Calculated properties

At the GW (G0W0@HSE06) level, tetragonal Ca$_5$Bi$_2$O$_2$ [#123] (ε$_{biax}$ = +3.6% in the (001) plane, all other strains zero) shows a threshold energy for strong absorption (10 per micrometer) of 2.674 eV, an optical reflectance for 589 nm light of 23.82 %, a n(589 nm) of 2.906, an Im(ñ) at 589 nm of 0.000, a n(193 nm) of 1.193 and an Im(ñ) at 193 nm of 2.134. According to vdW-DF, CuAgAl2S3Te [Cm] (remark: doubtful: it includes the strain energy of another functional's geometry) has an E$_{form}$ of -0.8 eV/atom. At the hybrid DFT (HSE06) level, ScAuNiGa [P63mc] shows a mean density of states in a window of roughly ±0.2 eV centred on E$_F$ of 0.333 states/eV per atom. At the r²SCAN-L level, D022 VAl3 [I4/mmm] (+3.6% shear strain between [100] and [001]) shows a computed bandgap of 0.0 eV. According to DFT (PBEsol), Ag2AuCu5 [Amm2] (at 15 GPa) has a mean atomic volume of 12 Å3/atom. At the DFT (r2SCAN) level, CuAgHgSiS4 [I-4] shows a computed bandgap of 0.6 eV. According to hybrid DFT (HSE06), orthorhombic Ru$_3$Co$_3$Ni$_2$ [#71] (at the lattice parameters of Fe$_3$Co$_3$Ni$_2$) has a mean density of states in a window of roughly ±0.2 eV centred on E$_F$ of 0.356 states/eV per atom, a spin polarization near the Fermi level of -39.34 % and a maximum site-projected spin moment of 2.343 μ_B. According to r²SCAN-L, Y5N [R-3m] has a mean density of states in a window of roughly ±0.2 eV centred on E$_F$ of 1.080 states/eV per atom.